crystal  space group  system  method  remark  result
bare W(110) surface  -  reaction Mo(NtBu)2(NMe2)2 → Mo(NtBu)2(NMe2)* + NMe2* (Mo(NtBu)2(NMe2)2 = bis(tert-butylimido)bis(dimethylamido)molybdenum) at a full inhibitor layer of acetic acid (bound by AcOH → C2H3O2* + ½ H2; 7.4 per nm²), less one molecule per cell,, 1.48 nm² cell, gas at 10 Pa  transition-state theory on r2SCAN+rVV10  not checked against measurements; from a constrained structure, not a true saddle; the final products' energy is unknown; the inhibitors move aside, over an unknown barrier; with estimated vibrations  log10 of the site-normalized net reaction rate in s⁻¹ at 150 °C, with competing channels neglected -52.2; log10 of the site-normalized net reaction rate in s⁻¹ at 250 °C, with competing channels neglected -43.5; log10 of the site-normalized net reaction rate in s⁻¹ at 350 °C, with competing channels neglected -37.5
amorphous HfO2 with 6.7 OH per nm²  -  reaction O-H* + Hf(NMe2)4 → O-Hf(NMe2)3* + HNMe2 (Hf(NMe2)4 = tetrakis(dimethylamido)hafnium) at a full inhibitor layer of iodoethane (bound by EtI → C2H5* + I*; 1.7 per nm²), 1.19 nm² cell  rev-vdW-DF2//r2SCAN+rVV10  not checked against measurements; one patch of a glass that a learned potential made; other bonds change too  transition-state energy relative to the separated reactants -1.41 eV; change in transition-state energy due to the inhibitor (inhibited − uninhibited, most favorable site on each) 0.26 eV; adsorbed-product state energy with respect to the isolated reactants -2.07 eV; E(separated products) − E(separated reactants) -1.14 eV
intermediate in the aqueous cleavage of the B-F bond of [B(OH)F2-F]⁻ by water  -  3 further explicit waters, in pure water, dissociative path; at this point: with the bond broken and nothing in its place  ωB97M-V/SMD//B3LYP-D4  -  intrinsic atomic orbital (IAO) charge on the B center 1.14 e; leaving F atom charge (IAO) -0.67 e
m-ZrO2 (110) slab in vacuum (P21/c, 8 cation layers)  -  at +3% biaxial strain, bare  r2SCAN+rVV10  not checked against measurements; the k-mesh can miss a band edge  electron affinity from the bulk CBM, averaged over both surfaces 1.91 eV
amorphous oxide with a metal composition of In:Ga:Zn = 2:1:2  -  O atom (neighbours Zn at 1.95 Å (which has 4 O), Zn at 1.97 Å (5 O), Zn at 1.98 Å (3 O), In at 2.21 Å (4 O); 2.68 Å from the defect) at interstitial H (charge -1; as H on metal; nearest metals Zn at 1.6 Å, In at 2.0 Å, Zn at 2.8 Å, Zn at 3.5 Å and Zn at 3.6 Å)  DFT-r2SCAN  not checked against measurements; a learned potential made the glass; usually not the lowest form at this charge; without the cell's charged background, about 0.2 eV higher per unit of positive charge; with the core hole its sign may differ  initial-state ΔBE(O 1s) vs. the O mean in the defect-free film -0.70 eV; O 1s binding energy shift without final-state effects, relative to the same atom in the absence of the defect -0.62 eV
tetragonal (P42/nmc) HfO2 with Ce on 12.5% of the cation sites  -  clamped to the polar phase's (001) plane at +2% biaxial strain, in its own lowest orientation, one quasi-random Hf28Ce4O64 cell  DFT-PBEsol  not checked against measurements; the tetragonal cell is distorted, and is tetragonal only on average  pseudocubic short-axis length 5.151 Å; length of the middle pseudocubic axis 5.173 Å; longest pseudocubic lattice parameter 5.371 Å
iridium  Fm-3m, No. 225  exchange of a solute Sn atom with a neighboring Ir vacancy, 2.72 Å jump with fractional vector 0, 0.5, 0.5  LAK + a wind-force scattering model  the same calculation in r2SCAN missed its lab check; its sign is often wrong in transition metals  electromigration wind-force coefficient K, Z*_wind × ρ, with j parallel to the jump vector (negative = force in the direction of electron flow) 66 μΩ cm
low-density a-InGaZnO4 (ρ = 5.24 g/cm³)  -  Zn atom (neighbours O at 1.91, 1.96, 2.00 and 2.29 Å; nearest metal Zn at 2.97 Å; 1.93 Å from the defect) at an O vacancy (charge +2; the missing O was bonded to 1 Ga and 2 Zn; nearest metals Zn at 1.9 Å, Zn at 2.0 Å, Ga at 2.2 Å, Zn at 3.3 Å and Ga at 3.5 Å)  DFT-r2SCAN  not checked against measurements; a learned potential made the glass; without the cell's charged background, about 0.2 eV higher per unit of positive charge; with the core hole its sign may differ  initial-state ΔBE(Zn 1s) vs. the Zn mean in the defect-free film 0.45 eV; Zn 1s binding energy shift without final-state effects, relative to the same atom in the absence of the defect 0.89 eV
CuAu-I ordered In0.5Ga0.5As  P-4m2, No. 115  H_i-Vac_As pair, In and Ga in alternate (001) planes (the real alloy is mostly random), charge 0, Cs symmetry, local vibrational mode: the 2nd highest of 3, a bend or wag of H across its bond to Ga  DFT-r2SCAN  the structure may be metastable in r2SCAN; less sure, as it changed much in a smaller cell  harmonic vibrational frequency 513 cm⁻¹; harmonic frequency with the defect's H replaced by D 369 cm⁻¹
H_i defect in amorphous In-Ga oxide, cation ratio In:Ga = 3:1  -  180-atom sample no. 3  DFT-r2SCAN  a learned potential made the glass; not checked against measurements; the RPA puts such levels lower in energy; the trap may ionise in a larger cell  depth of the thermodynamic transition level ε(+1/-1) below the CBM, using the most stable site for each charge -1.21 eV
WOCl4 on unpassivated, bare Co(0001)  -  coverage 1.19 per nm², reacted: split into WOCl3 (on Co) and Cl (on Co), 1 W-Cl bond opened  r2SCAN+rVV10  this method missed its lab check; other products may be lower  adsorption energy with surface reaction, referenced to the gas-phase molecule (exothermic negative) -4.00 eV
Mo(CO)6(ads) → Mo(CO)5(ads) + CO(ads) on H-covered Mo(110), initial H coverage 11.4 atoms nm⁻²  -  1.75 nm² cell  r2SCAN+rVV10//rev-vdW-DF2  the same calculation in rev-vdW-DF2 missed its lab check on clean surfaces' barriers; the top lies below the separated reactants or products  Ea from the adsorbed reactant -0.02 eV; apparent activation energy relative to the gas-phase reactant -4.33 eV; transition-state destabilization relative to the clean surface, both energies referenced to the gas (positive = less stable) 0.82 eV
polar orthorhombic (Pca21) Hf0.5Zr0.5O2 with Ca on 3.12% of the cation sites and compensating vacancies on 1.56% of the O sites  -  (111) film at +1% biaxial strain, one quasi-random Zr16Hf15CaO63 cell, uniform polarization reversal with oxygen crossing the cation planes, through Pbcm  HSE06 on r2SCAN+rVV10 geometries  -  calculated Eg (at the transition state) 4.98 eV
wurtzite aluminum nitride  -  N_i-S_N pair, charge 0  DFT-r2SCAN  -  Al Bader charge (mean of 2 atoms, 3.1 Å from defect centre) 2.40 e; N Bader charge (mean of 2 atoms, 3.2 Å from defect centre) -2.39 e; N Bader charge (one atom, 3.3 Å from the defect center) -2.39 e; Al Bader charge (one atom, 3.4 Å from the defect center) 2.42 e; N Bader charge (mean of 2 atoms, 3.9 Å from defect centre) -2.38 e; N Bader charge (one atom, 4.4 Å from the defect center) -2.43 e
the gas-phase reaction ZnMe2(py) → ZnMe2 + pyridine  -  py: pyridine  a collision-limit estimate on ωB97M-V//PBE0-D3(BJ)  not checked against measurements; at the collision or kT/h limit  upper-limit estimate of log10(k∞ / s⁻¹) at T = 200 °C 13.0
amorphous In-Ga-Zn oxide (In:Ga:Zn = 10:1:1)  -  In atom (bonded to 5 O; 3.08 Å from the defect) at an O vacancy (charge +2; the missing O was bonded to 3 In; nearest metals In at 1.7 Å, In at 2.3 Å, In at 2.4 Å, In at 3.1 Å and In at 3.3 Å)  LAK on r2SCAN geometries  such values missed their lab check, which had only other elements; a learned potential made the glass; includes a lasting rearrangement of the glass  QCC C_Q for In-115 275 MHz